When Pb on Mg's site in MgZnO2 (Pmc21) (an ordered alloy) is calculated with HSE06, the Pb–O nearest-neighbour bond length for charge +2 is 2.05 Å, the off-center displacement of Pb (charge state +2) is 0.06 Å, the Pb–O nearest-neighbour bond length for charge +1 is 2.17 Å, the off-center displacement of Pb (charge state +1) is 0.03 Å, the Pb–O nearest-neighbour bond length for charge 0 is 2.26 Å and the off-center displacement of Pb (charge state 0) is 0.18 Å.